Calculated properties

RaTiN2 [Cmce]
functional: r2SCAN+rVV10
formation energy: -1.5 eV/atom

LiAlC [F-43m]
functional: the study of doping limits (r2SCAN, against HSE06's band edges)
p-type doping limit above the valence-band top: 0.59 eV
n-type doping limit below the conduction-band bottom: -0.31 eV

SrSF [Cmce]
functional: DFT-r2SCAN
net magnetic moment: 0.0 μB/atom

ThNiGe [P6<sub>3</sub>/mmc]
functional: DFT-r2SCAN
density: 10.04 g/cm³
energy above competing phases: 6 meV/atom
cohesive energy: 5.63 eV/atom
states at Fermi level: 0.40 per eV per atom